With PET-MAD-S 1.6+D3(BJ) (machine-learned potential), we obtain for CsRb2LuI6 [#146] an atomic volume of 51 A^3/atom.